Computed values

Calculations on a surface Ru atom (bonded to 9 Ru, and to Cl of the adsorbate; 1.2 Å below the adsorbate-free surface's top heavy atom; one of 2 alike) beside intact adsorbed WCl5 on Ru(0001) with one hcp-bound O atom per four top-layer Ru atoms (2×2 periodicity) (adsorbate coverage of 0.99 per nm²) with RPBE ΔSCF on r2SCAN+rVV10 geometries (remark: its lab check passed, but had no case like this) yield a Ru 3d5/2 binding energy (referenced to the Fermi level, calibrated to one measured line) of 279.69 eV and a ruthenium 3d5/2 core-electron binding energy shift (ΔCEBE) from the same level in the substrate of -0.30 eV.